Computed values

Calculations on CaMgZnBi2 in P3m1 with DFT-r2SCAN yield a density ρ of 6.35 g/cc, an energy above the lowest-energy combination of other phases of 23 meV per atom and an E_coh per atom of 2.50 eV per atom.